1. Y5Bi4S [I4/m], neutral S-on-Bi antisite, 30-atom cell: DFT (PBEsol) density of states within about 0.4 eV of the Fermi level 0.325 states/eV per atom
2. tetragonal Co₃Ni₄ [I4/mmm]: r²SCAN+rVV10 density of states within about 0.4 eV of the Fermi level 0.939 states/eV per atom, spin polarisation near the Fermi level -71.91 %, largest spin moment on one atom 1.981 μB
3. orthorhombic Sc₅Si₂Bi [Fmmm], Sb-for-Si substitution, 1 in 8: r2SCAN meta-GGA density of states within about 0.4 eV of the Fermi level 1.050 states/eV per atom
4. orthorhombic Ba₄AsSe₂ [Cmcm], Al-for-As substitution, 25% Al: DFT (PBEsol) density of states within about 0.4 eV of the Fermi level 0.615 states/eV per atom
5. tetragonal HfZrPt₂ [P4mm]: OFR2 density of states within about 0.4 eV of the Fermi level 0.831 states/eV per atom
6. tetragonal Pd₁₂In₃Sn [P4/mmm], Hg-for-In substitution (site 1 of 2), 1 in 6: r²SCAN+SOC density of states within about 0.4 eV of the Fermi level 0.701 states/eV per atom
7. W2CoRh [P1]: r²SCAN+rVV10 density of states within about 0.4 eV of the Fermi level 0.783 states/eV per atom
8. orthorhombic Ni₈InSn₂ [Immm], neutral In-on-Sn antisite defect, 33-atom cell: r²SCAN+rVV10 density of states within about 0.4 eV of the Fermi level 0.901 states/eV per atom
9. tetragonal V₅GaB₂ [I4/mcm], neutral interstitial H, 32-atom cell: HSE06 hybrid DFT density of states within about 0.4 eV of the Fermi level 0.358 states/eV per atom
10. orthorhombic CsUCuS₃ [Cmcm]: SOGGA density of states within about 0.4 eV of the Fermi level 0.946 states/eV per atom, spin polarisation near the Fermi level 96.06 %, largest spin moment on one atom 1.944 μB
11. monoclinic Sn₅Ge₄Si₃ [Cm]: OFR2 density of states within about 0.4 eV of the Fermi level 0.140 states/eV per atom
12. rhombohedral SrZn₃Sb₃ [R3̄], neutral Zn self-interstitial, 28-atom cell: r2SCAN meta-GGA density of states within about 0.4 eV of the Fermi level 0.227 states/eV per atom
13. monoclinic ScZr₄ [C2/m], Ti-for-Zr substitution, 1 in 24: r2SCAN meta-GGA density of states within about 0.4 eV of the Fermi level 1.390 states/eV per atom
14. Ni2In3 [P-3m1]: r²SCAN+SOC density of states within about 0.4 eV of the Fermi level 0.333 states/eV per atom
15. rhombohedral La₆NbO₁₂ [R3̄]: HSE06 hybrid DFT density of states within about 0.4 eV of the Fermi level 0.708 states/eV per atom
16. monoclinic Hf₃Zr₃Ga₂O₂ [Cm]: SOGGA density of states within about 0.4 eV of the Fermi level 0.531 states/eV per atom, energy of mixing from Zr3GaO and Hf3GaO in the Cmcm structure 3.081 meV/atom
17. D0c Pt₃Al, Pd-for-Pt substitution (site 1 of 2), 1 in 24: r²SCAN+rVV10 density of states within about 0.4 eV of the Fermi level 0.481 states/eV per atom
18. TiPt4Se5Te5 [P3m1]: DFT-LDA density of states within about 0.4 eV of the Fermi level 0.488 states/eV per atom, largest spin moment on one atom 0.000 μB
19. trigonal Ti₃Mn₈Al [P3m1], neutral vacant Mn site (site 1 of 4), 36-atom cell: DFT-LDA density of states within about 0.4 eV of the Fermi level 1.181 states/eV per atom, spin polarisation near the Fermi level 1.13 %, net spin moment of the cell 2.283 μB, largest spin moment on one atom 1.036 μB
20. hexagonal Nb₄InGaB₂ [P6̄m2], Ge-for-In substitution, 1 in 4: DFT (PBEsol) density of states within about 0.4 eV of the Fermi level 0.327 states/eV per atom
21. tetragonal Cu₄O₃ [I4₁/amd], In-for-Cu substitution (4-fold site), 1 in 16: HSE06 hybrid DFT (remark: doubtful: the cell isn't fully relaxed) density of states within about 0.4 eV of the Fermi level 0.131 states/eV per atom, spin polarisation near the Fermi level -92.09 %, net spin moment of the cell 6 μB, largest spin moment on one atom 0.682 μB
22. triclinic SrLaGa₂ [P1̄], Ge-for-Ga substitution (8-fold site), 1 in 16: HSE06 hybrid DFT density of states within about 0.4 eV of the Fermi level 0.502 states/eV per atom
23. Ba2MoCrO6 [Fm-3m], Sc substituting for Mo, 1 in 4: r2SCAN meta-GGA density of states within about 0.4 eV of the Fermi level 0.106 states/eV per atom, spin polarisation near the Fermi level -74.13 %, net spin moment of the cell 11 μB, largest spin moment on one atom 2.457 μB
24. alpha-FeSi₂, Co-for-Fe substitution, 25% Co: PBEsol+SOC density of states within about 0.4 eV of the Fermi level 0.439 states/eV per atom, net spin moment of the cell 0.930 μB, largest spin moment on one atom 0.389 μB, largest orbital moment on one atom, in size 0.014 μB